Compound; System; Method; Result
Langmuir–Hinshelwood step cyclo[CCCH2CH2CCCH2CH](a) + O(a) → cyclo[CCCH2CH2CCCHCH](a) + OH(a) over Ir(100); -; rev-vdW-DF2; "C-H bond length in the transition state (breaking bond) 1.45 angstrom; r(H···O) of the newly forming bond in the transition structure 1.20 angstrom; rigid-slab imaginary frequency at the first-order saddle point, given as a positive number 1375 cm⁻¹; net Bader charge of the adsorbate at the transition state -1.22 e; ZPE correction to E_a,fwd -0.18 eV"
surface reaction CH3CH2OH_ads → CH2CH2OH_ads + H_ads on Mo(110) with 2.7 × 10¹⁴ cm⁻² of preadsorbed CH2CHCH2; 1.12 nm² cell; rev-vdW-DF2; "C-H bond length in the transition state (breaking bond) 1.47 angstrom; rigid-slab imaginary frequency at the first-order saddle point, given as a positive number 1092 cm⁻¹; net Bader charge of the adsorbate at the transition state -0.39 e; ZPE correction to E_a,fwd -0.17 eV"